Calculated properties

| compound | symmetry | system | functional | remark | result | observed |
|---|---|---|---|---|---|---|
| Fe3Co4Ge | No. 123 | (112) slab | r2SCAN | - | work function 4.80 eV | - |
| NiAg27Al4 | No. 221 | - | r2SCAN | - | formation energy 0.01 eV atom⁻¹ | - |
| SnGeO3 | No. 148 | - | r2SCAN | - | hydrogenic acceptor binding energy 136.2 meV; a_B* of a hydrogen-like acceptor 6.0 Å; E_b (hydrogenic donor) 282.9 meV; effective donor Bohr radius a_D 3.0 Å; effective static dielectric constant seen by a point charge 8.9 | - |
| Ir4BeB3 | No. 140 | (112) slab | PBEsol | - | work function 5.01 eV | - |
| VW2B4 | No. 71 | (017) slab | r2SCAN | - | surface formation energy 2.76 J/m^2 | - |
| Rb2BeH4 | No. 62 | - | r2SCANh | - | magnetization M 0.00 μ_B/atom | - |
| BiCuS2 | No. 12 | - | HSE06 | - | computed E_g^dir 1.58 eV | BiCuS2 (Pnma): band gap = 1.65 eV (approximate value) |
| CaCuP | No. 194 | - | r2SCAN+rVV10 | - | theoretical density 4.12 g/cm^3; formation energy with respect to competing phases -126 meV/atom; cohesion energy 4.31 eV atom⁻¹ | - |
| ordered In0.5Ga0.5Te | No. 160 | - | r2SCAN | - | elastic shear modulus 11 GPa; Young's modulus of elasticity 27 GPa | - |
| NaBiNiWO6 | No. 4 | ion: O, by: vacancy, directions: 1 | a search for hops corrected in HSE06 (with a learned potential, which alone relaxed some or all structures) | here with no correction for the supercell's size | E_m(V_O) along the lowest-barrier path (HSE06) 0.78 eV | - |
| CaSnTe2 | No. 166 | - | r2SCAN+rVV10 | - | cell volume per atom 32.5 Å^3/atom | - |
| Cs3Ga13As10 | R-3 | - | r2SCAN+rVV10 | - | formation energy -0.41 eV atom⁻¹ | - |
| Sc2Al2S2F7 | I4/mmm | - | SCAN | - | formation energy -3.45 eV atom⁻¹ | - |
| pyrochlore Sc2Si2O7 | - | - | r2SCAN | - | theoretical density 4.28 g/cm^3; formation energy with respect to competing phases 71 meV/atom; cohesion energy 6.74 eV atom⁻¹ | density = 4.28 g/cm³ (pyrochlore) |
| CoSi3P3 | Cm | (11-2) surface, no spin | r2SCAN | may be polar | surface formation energy 1.43 J/m^2 | - |
| IrSiSe3 | No. 148 | - | rev-vdW-DF2 | - | formation energy -0.30 eV atom⁻¹ | - |
| Ba2FeTaO6 | No. 225 | ion: H, by: interstitial, directions: 3 | HSE06 (on a learned potential's structures, which DFT didn't relax again where its forces were small, with any size correction from that potential's own relaxations, and in HSE06's lattice) | - | E_m (H_i, 3D, HSE06) 0.67 eV | - |
| LuAsO3 | Pnma | - | HSE06 | - | formation energy -2.42 eV atom⁻¹ | - |
| AgCu3O4 | No. 10 | (10-1) slab, slab: large | r2SCAN | - | fluorine adsorption energy calculated with the r²SCAN functional 0.01 eV | - |
| Ca2Y2HfSi3O13 | No. 11 | - | r2SCAN | - | theoretical density 4.85 g/cm^3; formation energy with respect to competing phases 12 meV/atom; cohesion energy 6.81 eV atom⁻¹ | - |
| K2MgSn | No. 63 | (010) slab | r2SCAN | - | ionisation energy 2.16 eV | - |
| Na3LiW2Mo4Se8 | No. 2 | - | HSE06 | - | computed band gap E_g 1.79 eV | - |
| RuOsSi4 | No. 8 | - | r2SCAN | - | computed band gap E_g 0.00 eV | - |
| cuprite Cu2O | - | - | HSE06 | - | computed E_g^dir 2.03 eV | band gap = 2.17 eV (cuprite) |